DFT results

| crystal | space group | case | theory | result |
|---|---|---|---|---|
| Cs2CaZn2S4 | C2/m, No. 12 | on the lattice of Cs2CaCd2S4 | PET-OMAD-S (machine-learned potential) | Hill shear modulus 13.77 GPa; aggregate Young's modulus Y (VRH) 33.48 GPa; Poisson's ratio (Hill) 0.215; isotropic aggregate VP 3.188 km/s; polycrystalline transverse sound velocity 1.920 km/s; Debye temperature from elastic constants 208.4 K |
| EuAg2GeSi | I4mm, No. 107 | - | PET-OMat-S (machine-learned potential) | Hill shear modulus 37.00 GPa; aggregate Young's modulus Y (VRH) 94.13 GPa; elastic stiffness coefficient c11 114.8 GPa; elastic stiffness coefficient c12 30.66 GPa; elastic stiffness coefficient c13 54.49 GPa; elastic stiffness coefficient c33 113.9 GPa |